DFT results

According to r2SCAN+rVV10 + harmonic transition-state theory on rescaled r2SCAN geometries and vibrations, migration of the phosphorus interstitial in TiAlN₂ (space group #141) (direction of highest diffusivity, parallel to the (001) plane, at equilibrium P replaces one N and pushes it off its site) (remark: not checked against measurements; the small cell strains the interstitial, raising its energy; the small cell strains the saddle, raising its energy; one saddle of the network is mostly a move of host atoms, with an assumed prefactor; most of the impurity would be trapped at vacancies, so a measured diffusivity would be lower) has a log₁₀ D (D in m²/s) at 100 °C of -35.0, a log₁₀ D (D in m²/s) at 400 °C of -22.3, a log₁₀ D (D in m²/s) at 800 °C of -16.5, an activation energy for diffusion from the Arrhenius slope at 400 °C of 2.09 eV and a log₁₀[D₀/(m² s⁻¹)] at 400 °C of -6.6.
At the r2SCAN + harmonic transition-state theory level, migration of the carbon interstitial in Pd₂Si (dipalladium silicide) (space group #189) (slowest diffusion direction, parallel to the (001) plane) (remark: not checked against measurements; one saddle of the network is mostly a move of host atoms, with an assumed prefactor; one hop wasn't confirmed by a DFT saddle, so a barrier may be higher) shows a log₁₀ D (D in m²/s) at 100 °C of -26.2, a log₁₀ D (D in m²/s) at 400 °C of -17.4, a log₁₀ D (D in m²/s) at 800 °C of -13.4, an activation energy for diffusion from the Arrhenius slope at 400 °C of 1.44 eV and a log₁₀[D₀/(m² s⁻¹)] at 400 °C of -6.7.
According to r2SCAN+rVV10 + harmonic transition-state theory on rescaled r2SCAN geometries and vibrations, S migration by the interstitial mechanism in Ti2N (space group P42/mnm) (at rest S takes a site of N and pushes that atom out, in the slowest direction, within the (001) plane) (remark: not checked against measurements; the lowest interstitial has a host atom off its site, which may take a high barrier to reach; in the undisturbed crystal it would dissolve less, bind to vacancies more strongly and perhaps move faster; one saddle of the network is mostly a move of host atoms, with an assumed prefactor; reaching this path from the most stable site may cost more) has a log₁₀ D (D in m²/s) at 100 °C of -45.8, a log₁₀ D (D in m²/s) at 400 °C of -28.4, a log₁₀ D (D in m²/s) at 800 °C of -20.4, an activation energy for diffusion from the Arrhenius slope at 400 °C of 2.88 eV and a log₁₀[D₀/(m² s⁻¹)] at 400 °C of -6.9.
At the r2SCAN+rVV10 + harmonic transition-state theory on rescaled r2SCAN geometries and vibrations level, migration of the carbon interstitial in ZrB₂ (zirconium boride) (space group #191) (in-plane (001) diffusion, fastest direction, C kicking B out of its site) (remark: not checked against measurements; most of the impurity would be trapped at vacancies, so a measured diffusivity would be lower) shows a log₁₀ D (D in m²/s) at 100 °C of -23.5, a log₁₀ D (D in m²/s) at 400 °C of -15.7, a log₁₀ D (D in m²/s) at 800 °C of -12.1, an activation energy for diffusion from the Arrhenius slope at 400 °C of 1.30 eV and a log₁₀[D₀/(m² s⁻¹)] at 400 °C of -6.0.